First-principles data

Crystal & Space group & Case & Functional & Remark & Result \\
\hline
CaUF5 & P212121 & - & r²SCAN & the magnetic order is undecided & maximum on-site magnetic moment 2.53 μ_B; magnetization 0.35 T \\
CuMn$_2$Ti$_2$O$_6$(OH)$_4$ & #14 & - & a study of an altermagnet's splitting in HSE06 (with r2SCAN's k-mesh correction) & from a coarse k-mesh & average altermagnetic spin splitting (HSE06) 0.051 eV \\
BaRhAsH & #129 & - & r²SCAN & - & ΔH$_f$ -0.84 eV per atom \\
Li$_2$MnGeO$_4$ & #31 & - & r2SCAN+U & - & ΔH$_f$ -2.18 eV per atom \\
SnIr$_4$Te$_7$ & #146 & - & optB86b-vdW & - & ΔH$_f$ -0.26 eV per atom \\
Li$_2$NiRhB & #8 & - & r²SCAN & - & theoretical density 4.83 g cm⁻³; energy relative to competing phases 59 meV per atom; atomisation energy per atom 4.16 eV per atom; density of states at the Fermi level 0.37 per eV per atom \\
Sr3Sn4O5Se6 & Cm & - & r²SCAN & - & theoretical density 4.42 g cm⁻³; energy relative to competing phases 151 meV per atom; atomisation energy per atom 4.18 eV per atom \\
Ba$_2$ZnN$_2$ & #139 & - & DD-RSH-CAM with spin-orbit coupling & - & theoretical bandgap 1.60 eV \\
KMgBe$_3$F$_9$ & #146 & - & HSE & - & theoretical bandgap 9.39 eV \\
LiErS2 & P63mc & - & r²SCAN & 4f levels left out & theoretical bandgap 2.64 eV \\
MnCrVSe3 & Cc & element: Cr & r2SCAN+U+V (U and V by linear response) & - & largest magnetic moment on any atom calculated with r2SCAN+U+V 4.54 μ_B \\
CsPtO$_3$ & #194 & - & vdW-DF3-opt2 & - & ΔH$_f$ -1.01 eV per atom \\
Sr$_2$Cu$_3$O$_5$ & #71 & - & r²SCAN & - & maximum on-site magnetic moment 0.52 μ_B; magnetization 0.00 T; E(lowest non-FM order) − E(FM) -79 meV per magnetic atom \\
LiNi3B2 & P6222 & - & r²SCAN & - & theoretical density 5.97 g cm⁻³; energy relative to competing phases -28 meV per atom; atomisation energy per atom 5.00 eV per atom; density of states at the Fermi level 0.23 per eV per atom \\
RbMn$_2$AsTe & #107 & - & r2SCAN+rVV10 & - & ΔH$_f$ -0.77 eV per atom \\
Cs$_2$KTlCl$_6$ & #225 & - & HSEsol & - & net magnetization 0.00 μB per atom \\